Crystal, System, Functional, "Nearest-neighbour distance d_NN of Ag (neighbour: Te), charge +1 [angstrom]", "Nearest-neighbour distance d_NN of Ag (neighbour: Ge), charge -1 [angstrom]"
rhombohedral germanium(II) telluride, interstitial Ag (Agᵢ), DFT-HSE06, 2.79, 2.51